1. amorphous InGaZnO_x (In/Ga/Zn molar ratio 4/1/1), Ga atom (neighbours O at 1.82, 1.85, 1.88 and 1.90 Å; nearest metal Zn at 2.90 Å; 2.59 Å from the defect) at interstitial H (charge +1; as a hydroxyl; nearest metals Ga at 2.6 Å, In at 2.6 Å, In at 2.8 Å, In at 3.0 Å and In at 3.3 Å): LAK ΔSCF on r2SCAN geometries (remark: not checked against measurements; a learned potential made the glass; the structure isn't a minimum in HSE06; includes a lasting rearrangement of the glass; without the cell's charged background, about 0.2 eV higher per unit of positive charge) Ga 2p core-level binding energy shift relative to the Ga average in the defect-free film 0.37 eV
2. bare monoclinic HfO2(-111), surface Hf atom (bonded to 6 O, and to N of the adsorbate; 0.9 Å below the adsorbate-free surface's top heavy atom; one of 3 alike) beside the adsorbed product of the step Ta(NMe2)5 → Ta(NMe2)4* + NMe2*, coverage 0.76 per nm²: r2SCAN on r2SCAN+rVV10 geometries (remark: the product may have lower forms) net Bader charge of the hafnium atom in the ground state 2.61 e, atoms-in-molecules (AIM) charge on Hf with the core vacancy present and its charge counted 2.73 e, max–min spread in initial-state Hf 4f7/2 chemical shifts among like atoms 0.28 eV
3. F/W(100) with 7.5 F atoms nm⁻² adsorbed on the originally clean surface, 0.80 nm² cell: RPBE//r2SCAN+rVV10 (remark: r2SCAN+rVV10 missed its lab check on level shifts; r2SCAN+rVV10's magnetism here may be an artefact) φ 5.80 eV, ΔΦ relative to the unmodified surface 1.62 eV
4. MgZn7Se8 in F-43m, No. 216, Ga-on-Mg substitution (GaMg), an ordered alloy, with the pure elements as reservoirs: rev-vdW-DF2 with HSE06 band edges (remark: not checked against measurements) formation energy (EF = Eg/2) 1.25 eV, energetically most favorable charge state, Fermi level halfway between VBM and CBM 1 e
5. reaction NiCp2* → Ni(Cp)* + (Cp)* on Ni/Si-terminated NiSi(111) precovered with 3.9 I per nm², 1.54 nm² cell: RPBE//rev-vdW-DF2 (remark: the layer rearranges into a higher form than its reference, and a lower one may exist; any barrier to entering the layer is left out; DFT didn't follow the whole path) apparent activation barrier, referenced to the gas-phase reactant 2.14 eV
6. Al diffusion along the Σ5 (001) twist grain boundary in fcc Rh: RPBE (remark: the same calculation in r2SCAN missed its lab check) Al–V pair migration energy along [310] (Rh sites) 0.58 eV, Al–V pair migration energy along [-130] (Rh sites) 0.60 eV, migration activation energy Em of interstitial(cy) Al parallel to [310] 0.61 eV, migration activation energy Em of interstitial(cy) Al parallel to [-130] 0.62 eV
7. undercoordinated In with one dangling bond, two bonds to P and one to O near the interface of Al2O3-capped, In-terminated InP(001), 0.5 Å into the InP from interface 1, the upper cation-terminated (001) face of InP against Al2O3, total charge -1, reaction: In-H + H in a bond of the channel → bare In + H2: r2SCAN (remark: one path at one site in one model; the bonds that change differ from those named; not checked against measurements) forward activation energy 0.80 eV, activation energy for the reverse reaction, Ea,r 1.22 eV, reaction energy -0.42 eV
8. aq. HO2⁻ oxidation of Ga(OH)2(H2O)-AsH2 (Ga-As bond, cluster model for GaAs), 3 further explicit waters, etchant at 1 mol/L, multistep oxidation: LC-ωPBE-D3(BJ)/SMD//B3LYP-D4 (remark: this method missed its lab check; includes the metal's uptake of water; the metal may hold too few waters) ΔG(separated reactants → reactant complex) at 25 °C -44.5 kJ mol⁻¹, ΔG(TS1) relative to the separated reactants, As-O bond forming and O-O bond breaking, 25 °C 76.2 kJ mol⁻¹, relative free energy of the second transition structure (H transfer) at 25 °C, with the sum of the isolated reactants set to zero -242.1 kJ mol⁻¹, ΔG of INT2 relative to the separated reactants (bond intact, oxidant cleaved, no new non-water ligand on the metal, 25 °C) -302.3 kJ mol⁻¹, Gibbs energy ΔG of transition state 3 (gallium–oxygen bond formation) at 25 °C with respect to the reactants at infinite separation -270.8 kJ mol⁻¹
9. alpha-Al2O3 in R-3c, Ge on Al's site next to Mg on Al's site, charge +1, spin 1/2, about C1 symmetry, nucleus: Ge with 6 O at 1.86 to 1.95 Å, part of the defect, 4.0 Å from the atom with the most spin: PBEsol on HSE06 geometries (remark: HSE06, which gave the structure, may spread the hole too far) ⁷³Ge quadrupolar coupling constant -5.02 MHz, Voronoi spin population of the atom 0.000 electrons
10. bixbyite In2O3, N-on-O substitution neighboring an Al-on-In substitution (NO–AlIn), charge +2, spin 1/2, on the In site with 6 O at a mean 2.19 Å, about C1 symmetry, nucleus: In with 5 O at 2.10 to 2.17 Å, 3.04 Å from the atom with the most spin: r2SCAN on HSE06 geometries indium-115 quadrupole coupling constant eQV_zz/h 312 MHz, Voronoi spin population of the atom 0.010 electrons
11. Pb2ZrTiO6 in R3m, No. 160, Pd interstitial defect (Pd_i): r2SCAN with HSE06 band edges (remark: a lower state may be missing; less sure for a partly filled d or f shell; the host's gap is unsure) (2+/4+) CTL above the VBM 0.95 eV, (2+/4+) CTL below the CBM 2.93 eV
12. Si, Mn interstitial defect neighboring a substitutional Ga atom (Mn_i–Ga_Si), charge 0, spin 2, about Cs symmetry, nucleus: Si with 4 Si at 2.33 to 2.42 Å and 1 Mn at 2.49 Å, 2.49 Å from the atom with the most spin, mean of 2 alike: HSE06 (remark: the isotropic part lacks core polarization) smallest-magnitude principal value of the ²⁹Si hyperfine tensor 5.61 MHz, intermediate-magnitude principal value of the ²⁹Si hyperfine tensor 5.76 MHz, ²⁹Si A-tensor eigenvalue of greatest magnitude 8.77 MHz
13. amorphous InGaZnO_x (In/Ga/Zn molar ratio 2/1/2), O atom (bonded to 1 In and 3 Zn; 3.83 Å from the defect) at an O vacancy (charge +2; the missing O was bonded to 2 In, 1 Ga and 1 Zn; nearest metals Zn at 2.0 Å, Ga at 2.5 Å, In at 2.6 Å, In at 2.7 Å and Ga at 2.8 Å): r2SCAN (remark: not checked against measurements; a learned potential made the glass; without the cell's charged background, about 0.2 eV higher per unit of positive charge; with the core hole its sign may differ) initial-state contribution to the O 1s binding energy shift from the average over O atoms in the defect-free film -0.13 eV, initial-state O 1s core-level binding energy shift relative to the same atom in the defect-free structure 0.14 eV
14. gaseous Rh(CH3CH2O)Cl2: ωB97X-D3(BJ) μ 3.29 D
15. GeS2 (amorphous), reaction S-S + HCl → S-Cl + H-S of one molecule with one S-S bond, at one 2.06 Å bond picked for a low transition state, with the attacked S bonded to 1 S and 1 Ge, and the leaving S to 2 S at an angle of 107° to the bond: r2SCAN+rVV10 (remark: not checked against measurements; a learned potential made the glass) reactant complex energy with respect to the isolated molecule and the empty glass -0.16 eV
16. amorphous oxide of In and Ga in the atomic ratio 1:1, O atom (bonded to 2 In and 1 Ga; 3.41 Å from the defect) at an O vacancy (charge +2; the missing O was bonded to 1 In and 2 Ga; nearest metals In at 2.4 Å, Ga at 2.9 Å, In at 3.3 Å, Ga at 3.4 Å and Ga at 3.5 Å): r2SCAN (remark: not checked against measurements; a learned potential made the glass; includes a lasting rearrangement of the glass; without the cell's charged background, about 0.2 eV higher per unit of positive charge; with the core hole its sign may differ) initial-state contribution to the O 1s binding energy shift from the average over O atoms in the defect-free film -0.22 eV, initial-state O 1s core-level binding energy shift relative to the same atom in the defect-free structure -0.23 eV